chalcopyrite copper aluminum telluride, neutral Te vacancy defect (Vac_{Te}) by r²SCAN+rVV10 -> change in net spin moment caused by a single vacancy 0.00 μ_B
Sc5Zr4N10 (C2/m), neutral N vacancy by DFT (r2SCAN) -> change in net spin moment caused by a single vacancy 0.93 μ_B
Ag₈BiTe₆ (R3̄), neutral Ag vacancy defect (Vac_{Ag}) by r²SCAN+rVV10 -> change in net spin moment caused by a single vacancy 0.00 μ_B
ilmenite-type cobalt(II) titanate, neutral O vacancy defect (Vac_{O}) by DFT (r2SCAN) -> change in net spin moment caused by a single vacancy 0.00 μ_B
ZnCo₃Fe₈O₁₆ (Cm), neutral O vacancy defect (Vac_{O}) by r²SCAN+U -> change in net spin moment caused by a single vacancy 0.00 μ_B
BaAgO₂ (P4/mmm), neutral O vacancy defect (Vac_{O}) by DFT (r2SCAN) -> change in net spin moment caused by a single vacancy 0.00 μ_B
Cu₂InSe₃ (Cc), neutral In vacancy defect (Vac_{In}) by r²SCAN+rVV10 -> change in net spin moment caused by a single vacancy 0.00 μ_B
NaBiSe₂ (R3̄m), neutral Se vacancy defect (Vac_{Se}) by r²SCAN+rVV10 -> change in net spin moment caused by a single vacancy 0.00 μ_B
α-GaAsO4 (P3121), neutral O vacancy by hybrid DFT (HSE06) -> change in net spin moment caused by a single vacancy 0.00 μ_B
Sc₅ZrN₆ (C2/m), neutral N vacancy defect (Vac_{N}) by DFT (r2SCAN) -> change in net spin moment caused by a single vacancy 0.00 μ_B
MgCdZn₂Se₄ (I4̄2m), neutral Cd vacancy defect (Vac_{Cd}) by r²SCAN+rVV10 -> change in net spin moment caused by a single vacancy 0.00 μ_B
Sc4PtTe (Pnma), neutral Pt vacancy by DFT (r2SCAN) -> change in net spin moment caused by a single vacancy 0.00 μ_B